First-principles data

Formula, System, Method, Remark, Bader charge of O (ground state) [e], "Bader charge of O (with the core hole, counting its charge) [e]"
"hydroxylated α-cristobalite SiO2(101) (single silanols, 4.9 OH/nm²)", "surface O atom (bonded to Si, and to Al of the adsorbate; 0.3 Å below the adsorbate-free surface's top heavy atom) beside the adsorbed product of the step O-AlMe(OiPr)* + H → O-Al(OiPr)(CH2)* + H2 (earlier: AlMe2(OiPr) monomer binds at O-H and loses Me as CH4), coverage 0.61 per nm²", r2SCAN on r2SCAN+rVV10 geometries, the product may have lower forms, -1.62, -0.89